crystal; space group; case; method; remark; result
the aqueous cleavage of the Ge-Si bond of Ge(SiH3)(OH)2-SiH3 (a cluster model of SiGe) by water; -; no further explicit waters, etchant at 1 mol/L, direct path with no adduct; DLPNO-CCSD(T)/CBS//B3LYP-D4 plus ωB97M-V/SMD solvation; "this method missed its lab check; ωB97M-V's barriers for Ge and SiGe are far above those from measured etch rates"; "Gibbs energy barrier at 25 °C (largest rise from the reactants or any minimum reached first) 195.2 kJ/mol; log10 of the Eyring rate per bond in s⁻¹ (25 °C, in pure water) -21.4"
OH-terminated SiO2(101) (α-cristobalite, single silanols, 4.9 OH nm⁻²); -; etch step (*O)3Si(CH3) + H2O(g) → (*O)2Si(CH3)(OH) + *OH (H2O breaking the Si-O back bond), simulation cell of 1.63 nm²; transition-state theory on rev-vdW-DF2//r²SCAN+rVV10; r2SCAN+rVV10 missed its lab check on barriers; "log10 of the rate constant of crossing the barrier in s⁻¹ (from the adsorbed state, 25 °C) -19.5; log10 of the rate constant of crossing the barrier in s⁻¹ (from the adsorbed state, 250 °C) -5.9; log10 of the rate constant of crossing the barrier in s⁻¹ (from the adsorbed state, 600 °C) 1.4"
amorphous Si3N4 at surface coverages of 4.3 nm⁻² for NH2 and 4.3 nm⁻² for NH; -; band of the rock of NH2 bonded to Si (4 modes per cell) at the reacting site after the step N-H* + SiMe3(NMe2) → N-SiMe3* + HNMe2, in-plane cell area of 1.2 nm²; r²SCAN+rVV10; "not checked against measurements; one small patch, and a learned potential made the glass; the product may have lower forms"; infrared intensity (per cell, field normal to the surface) 2.3 km/mol
Al2Cu; I4/mcm; self-supporting film (orientation (110), thickness 3.11 nm), 29 atomic layers, Al termination on both faces, as-cut d12 = 1.35 Å to the subsurface Al layer, ordered H overlayer on the top face, coverage 4.9 atoms nm⁻², T = 300 K, I ∥ [001], atomic-sphere projection; DFT-r2SCAN; -; "share of the ballistic conductance (layer 6 from the top, Al) 1.5 %; share of the ballistic conductance (layer 7 from the top, Cu) 7.4 %; share of the ballistic conductance (layer 8 from the top, Al) 1.5 %; share of the ballistic conductance (layer 9 from the top, Al) 3.1 %; share of the ballistic conductance (layer 10 from the top, Al) 1.6 %; share of the ballistic conductance (layer 11 from the top, Cu) 7.9 %"
hydroxylated (-111) face of monoclinic-phase ZrO2 bearing 4.5 bridging OH groups per square nanometer; -; "surface O atom (bonded to H and Zr; accepting an H bond from O; 0.3 Å above the adsorbate-free surface's top heavy atom) beside intact adsorbed Ti(NMe2)4, 0.75 nm⁻² coverage"; HSE06 ΔSCF on r²SCAN+rVV10 geometries; "its lab check passed, but had no case like this; a bond of the surface opens"; "core-level O 1s binding energy (from the vacuum level of the adsorbate-free surface, calibrated to one measured line) 535.32 eV; core-level O 1s binding-energy shift (relative to the substrate's own line) 0.68 eV"
InSb (space group F-43m) doped with 9.0×10²⁰ cm⁻³ Si occupying 6.25% of the Sb sublattice; -; neutral dopants in a periodic supercell, lattice constants fixed at the undoped r2SCAN+rVV10 values, without SOC; TASK on r²SCAN geometries; the same calculation in HSE06 missed its lab check; "rise of the absorption edge (undoped host with as many holes in rigid bands) 0.624 eV; optical effective mass (undoped host with as many holes in rigid bands) 0.387 m_e; unscreened plasma energy (undoped host with as many holes in rigid bands) 1.79 eV"
Al3Pt2; P-3m1; unsupported Ø 0.44 nm nanowire with [10-10] axial orientation, made, Al4Pt3 per period, 7 atoms in total; DFT-r2SCAN; "this method missed its lab check on elements' work functions; partly reconstructed from the ideal cut; counted from a Fermi level inside its gap"; work function 3.94 eV
gas-phase protolysis Ni(EtCp)2 + HI → Ni(EtCp)I + EtCpH; -; EtCpH: 1-ethylcyclopentadiene; ωB97X-D3(BJ); -; "H-C distance (new bond in the second product) 1.11 Å; H-C Mayer bond order (new bond in the second product) 0.92"
2H-MoTe2; P6_3/mmc; Mo-site Sc; DD-RSH-CAM; -; "distance from the Sc atom to its nearest neighbour, Te (charge 0) 2.82 Å; displacement of the Sc atom from the lattice site (charge 0) 0.02 Å; distance from the Sc atom to its nearest neighbour, Te (charge -1) 2.81 Å; displacement of the Sc atom from the lattice site (charge -1) 0.04 Å; distance from the Sc atom to its nearest neighbour, Te (charge -2) 2.82 Å; displacement of the Sc atom from the lattice site (charge -2) 0.04 Å"
clean (10-10) surface of wurtzite ZnO; -; "surface Zn atom (bonded to 3 O, and to Br of the adsorbate; level with the adsorbate-free surface's top heavy atom; Zn-O 1.89 to 1.99 Å, Zn-adsorbate Br 2.59 Å) beside reacted HBr (split into Br (on Zn) and H (on O)), 0.75 nm⁻² coverage"; PBEsol ΔSCF on r²SCAN+rVV10 geometries; "its lab check passed, but had no case like this; its calibration, in a metal, may not carry over; other products may be lower"; core-level Zn 2p3/2 binding energy (from the vacuum level of the adsorbate-free surface, calibrated to one measured line) 1026.35 eV
decomposition of adsorbed SiI2 to adsorbed SiI and adsorbed I on silicon-terminated TaSi2(10-12) with 15.7 preadsorbed silicon atoms per square nanometer; -; in-plane cell area 1.53 nm²; harmonic transition-state theory on r²SCAN+rVV10//rev-vdW-DF2; "the same calculation in rev-vdW-DF2 missed its lab check on clean surfaces' barriers; the barrier may be too high, as the path starts above the reactants' lowest state; counts from the reactant's rearranged layer; the top may be too high, as its layer is in a higher form than the reactant's; the layer is metastable"; log10 of the reaction probability per collision from the gas (300 °C) 0.0
free-standing (010) slab of polar orthorhombic (Pca21) HfO2 with 6 cation layers; -; bare slab, polar direction along c; r²SCAN+rVV10; "not checked against measurements; it may have no barrier to the lower form; only metastable"; "surface energy (mean of both faces) 2.33 J/m²; energy relative to the bulk monoclinic (P21/c) phase 682.7 meV per cation; energy above the lowest structure found for this film 65 meV per cation; magnitude of the difference between its faces' vacuum levels 0.00 eV"
parallel bilayer of GaSe-type InS on SnSe2 in AbC CaaC stacking; -; stacking listed bottom to top, anions in uppercase, layers strained to a common in-plane lattice constant; HSE06-D3(BJ) on r²SCAN+rVV10 geometries; "not checked against measurements; sensitive to the layer spacing, which this method didn't relax"; energy relative to AbC AbbA stacking 127.20 meV per unit cell
wurtzite AlN; P6_3mc; complex of Al-site Sc and a N vacancy, charge +1, atom: N with 3 Al at 1.87 to 1.88 Å and 1 Sc at 2.02 Å, 2.0 Å from the defect; PBEsol ΔSCF on r²SCAN geometries; such values missed their lab check; core-level N 1s binding-energy shift (relative to the perfect crystal) 0.16 eV
thermal Ir ALD (precursor: Ir(COD)Cp, reactant: NH3, substrate: Ir(100)); -; doses: 10 Pa for 2 s then 100 Pa for 10 s, with 5 s purges, cod: 1,5-cyclooctadiene; a mean-field microkinetic model on rev-vdW-DF2 (worse than guessing on published processes); "this model missed its lab check; the model has no sink for the precursor's carbon, so any that stays limits growth; no sign that the precursor is stable; rests on which adsorbates are assumed to crowd each other; the precursor may go on decomposing, so the real window may end far lower; near this end, the cycles swing, perhaps falsely, and their mean is taken"; highest temperature of the ALD window (scanned from 50 to 400 °C) 400 °C
lone Nb ad-atom on Mg(0001); -; -; DFT-PBEsol; the same calculation in r2SCAN+rVV10 missed its lab check on barriers; hopping diffusion barrier in the easiest direction 0.028 eV
bare TiN(100) surface; -; ordered monolayer of C6H6O (R-OH → RO* + ½ H2, R = phenyl), Γ = 3.2 molecules nm⁻², 2/cell; rev-vdW-DF2; a ring has leant over, and binds through its carbons; "mean number of bonds to the surface 2.5 per molecule; mean bond length from the molecule's O to the surface's Ti 1.96 Å; mean bond length from the molecule's C to the surface's Ti 2.81 Å"
one Br atom on free-standing monolayer h-BN with a single B vacancy whose 3 rim atoms are replaced by O; -; -; HSE06-D3(BJ) on r²SCAN+rVV10 geometries; "r2SCAN+rVV10 missed the one such barrier measured; bonds of the sheet break open; partly strain, at r2SCAN+rVV10's lattice constant"; "energy relative to the free atom (at the transition state for passing through) 4.42 eV; energy relative to ½ Br2 (at the transition state for passing through) 5.57 eV; energy relative to an adatom on the pristine sheet (at the transition state for passing through) 4.84 eV"
zinc-blende InP; -; In-site Ir, most stable geometry for each charge state; DD-r²SCAN; the spin is unsure; "relaxation volume (charge -1, Fermi level at the valence band top) -15.0 Å³; relaxation volume (charge -1, Fermi level at the conduction band bottom) -29.1 Å³; slope of the formation energy with tensile biaxial strain in the (001) plane (charge -1, Fermi level at the valence band top) 61 meV/%; slope of the formation energy with tensile strain under uniaxial stress along [110] (charge -1, Fermi level at the valence band top) 30 meV/%"
beta-Ga2O3; C2/m; Ga-site Ni, octahedral Ga site, +1 charge state, free-carrier scattering neglected, defect concentration 1×10²⁰ cm⁻³; PBEsol (partly with r²SCAN force constants) + T-matrix and Boltzmann transport; "the same calculation in r2SCAN missed its lab check on dopants that give free carriers; the defect's scattering is probably a little low; the change in the bonds probably reaches beyond the atoms calculated"; "mean phonon-defect scattering rate (1.5 THz) 0.92 ns⁻¹; mean phonon-defect scattering rate (2 THz) 3.6 ns⁻¹; mean phonon-defect scattering rate (3 THz) 11 ns⁻¹; mean phonon-defect scattering rate (4 THz) 36 ns⁻¹; mean phonon-defect scattering rate (6 THz) 74 ns⁻¹"
the aqueous conversion of [Zr(H3SiO4)2(OH)3(H2O)]⁻ (distorted octahedral, singlet, ligand bound by 2 O, protonated at O ×6) to [Zr(H3SiO4)2(OH)3]⁻ (trigonal bipyramidal, singlet, ligand bound by 2 O, protonated at O ×6); -; "balanced by liquid water; ligand, in any protonation state: silicate"; ωB97M-V/SMD//B3LYP-D4 with no outer waters; not checked against measurements; standard Gibbs energy change at 25 °C 3.6 kJ/mol
OH-covered a-InGaZnO4 with 6.9 OH nm⁻²; -; "reaction O-H* + O-AlEt2* → (O)2AlEt* + C2H6 (later ligand exchange; following O-H* + AlEt3 → O-AlEt2* + C2H6; the grafted Al is bonded to one O and one OH of the surface), A = 1.16 nm² per surface cell"; rev-vdW-DF2//r²SCAN+rVV10; "r2SCAN+rVV10 missed its lab check on barriers; one patch of a glass that a learned potential made; other bonds change too; the products lie above the transition state; the saddle covers only part of the step"; activation barrier (largest rise from a minimum to a saddle) 0.85 eV
3C-SiC; F-43m; Si-site Be, 3C polytype, charge 0, spin 1, about C2v symmetry, nucleus: Si with 4 C at 1.86 to 1.89 Å, 3.66 Å from the atom with the most spin, mean of 2 alike; DD-PBE0 on HSE06 geometries; the isotropic part lacks core polarization; "isotropic ²⁹Si hyperfine coupling a 3.31 MHz; axial ²⁹Si hyperfine coupling b (A∥ = a + 2b) -0.27 MHz"
Si(001)-(2×1):Cl; -; "reaction BH3(g) + Cl* → BH2* + HCl(g) (exchange with a surface group; the two bonds swap partners) at a surface Ge atom next to Ge, A = 2.36 nm² per surface cell"; r²SCAN+rVV10; -; zero-point correction to the reaction energy (from the separated reactants to the separated products) -0.02 eV
the Si vacancy on Si-terminated ThSi2-type LaSi2(101); -; top atoms shifted to the lowest form found in the cut's own cell; RPBE; "not checked against measurements; this form of the face wouldn't be stable in equilibrium"; effective formation energy (against the bulk, stoichiometric crystal at 300 °C) 0.09 eV
Ca-substituted ZnO in the layered hexagonal phase, kept flat, with Ca at 25% cation-site occupancy; -; on a wurtzite-phase (0001) template at +1% epitaxial strain, single quasirandom Zn36Ca12O48 supercell; r²SCAN+rVV10; not checked against measurements; "lattice constant a 3.404 Å; lattice constant c 4.752 Å"
reaction Al(CH3CH(CH2)CH3)F2* → Al(CH3CH(CH2)CH3)F* + F* on Al-terminated D023-ZrAl3(110); -; -; rev-vdW-DF2; this method puts whole depositions too far uphill; reaction energy (each species adsorbed separately) 0.25 eV
initial complex of HfH(CH3O)3 with BH3 on the gas-phase ligand-exchange pathway to HfH2(CH3O)2 + BH2OCH3; -; calculated as a singlet; r²SCAN-D4//ωB97X-D3(BJ); not checked against measurements; enthalpy at 298 K relative to the separated reactants -218.5 kJ/mol
zircon-type ZrSiO4; -; Zr-site La, charge +1, spin 1, about C1 symmetry, nucleus: Zr with 8 O at 2.05 to 2.31 Å, 2.11 Å from the atom with the most spin; DD-PBE0 on HSE06 geometries; "the defect's images may have set the spin's place; the isotropic part is numerically unsure by about 3 MHz; the isotropic part lacks core polarization"; isotropic ⁹¹Zr hyperfine coupling a 5.54 MHz
α-Al2O3; R-3c; C on Al's site next to a vacancy of Al, charge +2, C1 but nearly C3 symmetry; PBEsol at r²SCAN's lattice; the ground state's spin is unsure; mean distance from C to 3 O neighbours (for the defect's C) 1.293 Å
Co; P63/mmc; free-standing 0.79 nm thick (0001) film, 4 atomic layers, with 9.6 O atoms/nm² adsorbed in an ordered layer on the top face, 300 K, current along [11-20]; DFT-PBEsol; not checked against measurements; "ballistic conductance per width (Fermi level shifted by -0.2 eV) 9.35 G₀/nm; ballistic conductance per width (Fermi level shifted by -0.1 eV) 8.94 G₀/nm; ballistic conductance per width (Fermi level shifted by +0.1 eV) 9.09 G₀/nm; ballistic conductance per width (Fermi level shifted by +0.2 eV) 9.02 G₀/nm"
amorphous Ga-Zn-O with Ga:Zn = 1:1; -; "O atom (of a hydroxyl; neighbours Ga at 1.85 Å (which has 4 O), Zn at 1.97 Å (4 O); H at 0.984 Å; 0.98 Å from the defect) at interstitial H (charge +1; as a hydroxyl; nearest metals Ga at 2.4 Å, Zn at 2.5 Å, Ga at 2.6 Å, Zn at 3.1 Å and Zn at 3.1 Å)"; LAK ΔSCF on r²SCAN geometries; "a learned potential made the glass; includes a lasting rearrangement of the glass; without the cell's charged background, about 0.2 eV higher per unit of positive charge"; core-level O 1s binding-energy shift (relative to its element's mean in the defect-free film) 1.34 eV